{"compound": "Ca2NiPtP2", "space_group": "Pmc21", "system": "Co interstitial (Co_i)", "method": "r²SCAN", "change of the cell's net moment with one Co atom added [μB]": 0.63}
{"compound": "Al2GeO5", "space_group": "Pnnm", "system": "Co interstitial (Co_i)", "method": "r²SCAN", "change of the cell's net moment with one Co atom added [μB]": 3}
{"compound": "CuAg", "space_group": "P4/nmm", "system": "interstitial Co", "method": "r²SCAN", "change of the cell's net moment with one Co atom added [μB]": 1.91}